GGA-PBEsol run on one adsorbed Mo atom on a (110)-oriented W substrate compressed by 3% along both in-plane directions (remark: not checked against measurements) finished: E_d (hopping, easiest direction) = 0.786 eV
GGA-PBEsol run on Sb/Cu(100) (single adatom) (remark: the same calculation in r2SCAN+rVV10 missed its lab check on barriers) finished: E_d (hopping, easiest direction) = 0.695 eV, activation energy for adatom exchange with a surface atom = 0.970 eV
GGA-PBEsol run on single H adatom on clean GaN(10-10) (remark: the same calculation in r2SCAN+rVV10 missed its lab check on barriers) finished: E_d (hopping, easiest direction) = 1.998 eV, hopping diffusion barrier E_hop along the next-easiest direction after the easiest = 2.299 eV
r2SCAN+rVV10 run on single Cu adatom on diamond(111), with one H on each top C atom (remark: this method missed its lab check on barriers; a lower site between the capping atoms may have been missed; the search for paths was incomplete) finished: E_d (hopping, easiest direction) = 0.011 eV
r2SCAN+rVV10 run on a single Mg adatom on Co(0001) (remark: this method missed its lab check on barriers) finished: E_d (hopping, easiest direction) = 0.056 eV
GGA-PBEsol run on a single Mo adatom on monolayer h-BN (remark: the same calculation in r2SCAN+rVV10 missed its lab check on barriers; the search for paths was incomplete) finished: E_d (hopping, easiest direction) = 0.002 eV
r2SCAN+rVV10 run on single Pt adatom on clean α-Al2O3(0001) (remark: this method missed its lab check on barriers; the program warned about an electronic state) finished: E_d (hopping, easiest direction) = 0.543 eV
r2SCAN+rVV10 run on a single N adatom on Ta(110) (remark: this method missed its lab check on barriers) finished: E_d (hopping, easiest direction) = 1.552 eV
RPBE run on a single Rh adatom on one layer of pseudomorphic Rh on Ru(0001) (remark: not checked against measurements; the added element's arrangement is assumed) finished: E_d (hopping, easiest direction) = 0.152 eV
r2SCAN+rVV10 run on Cu/Mo(110) (single adatom) (remark: this method missed its lab check on barriers) finished: E_d (hopping, easiest direction) = 0.264 eV
r2SCAN+rVV10 run on single Co adatom on unpassivated Ti-terminated TiN(111) (remark: this method missed its lab check on barriers; functionals disagree on its spin; the slab's magnetism may be an artefact) finished: E_d (hopping, easiest direction) = 0.120 eV
GGA-PBEsol run on adsorbed Rh monomer on Si(100)-(2×1) with one Cl at each end of every surface dimer (remark: the same calculation in r2SCAN+rVV10 missed its lab check on barriers; a lower route may have been missed; the adatom is metastable, as it's lower once it enters or rearranges the surface; it may sink or react before it hops; it lies within the top layers, so is no ordinary adatom) finished: E_d (hopping, easiest direction) = 1.125 eV, hopping diffusion barrier E_hop along the next-easiest direction after the easiest = 1.885 eV